First-principles data

Within r2SCAN+rVV10, CoTa2S6 in C2/m is found to have a V/N of 19.1 Å³ per atom.

Within r2SCAN+rVV10, Cd(HSO4)2 in P2_1/c, #14 is found to have a V/N of 11.2 Å³ per atom.

Within DFT-r2SCAN, Mg2Au3Zn5 in Cmc2_1, #36 is found to have a V/N of 16.8 Å³ per atom.

ScGaI4 in C2/m, #12 was studied in r2SCAN+rVV10, where its V/N equals 37.1 Å³ per atom.

Within DFT-r2SCAN, TaNb2Ge2 in P4/mbm, #127 is found to have a V/N of 16.6 Å³ per atom.

FeAl2Se3S in P1, #1 was studied in DFT-r2SCAN, where its V/N equals 23.6 Å³ per atom.

Within r2SCAN+rVV10, BaPtS6 in P-1, #2 is found to have a V/N of 29.1 Å³ per atom.

Within DFT-r2SCAN, Sr2MgIr3Ga4 in P-4m2, #115 is found to have a V/N of 19.8 Å³ per atom.